Simulation summary

At the PBE level, Zn4S2SeTe (P3m1, trigonal) (ordered, space group P3m1, 30% unlike pairs) (remark: doubtful: it includes the strain energy of another functional's geometry) shows a ΔHf of -0.6 eV per atom.

At the PBE level, Al2CuCo2 (I4/mmm, tetragonal) (remark: doubtful) shows a cell parameter along the c axis of 15.04 Å.